First-principles data

NaTl-type CdLi [Fd-3m]
functional: PET-OMAD-S (machine-learned potential)
remark: without LO-TO splitting
highest zone-center phonon frequency: 333 cm-1